Calculated properties

SnPbGe2Si8 in P1 by LAK (remark: doubtful: it includes the strain energy of another functional's geometry) => energy of mixing ΔE_mix (reference states: SnGeSi4 and PbGeSi4, both in space group Cm) 0.491 meV atom⁻¹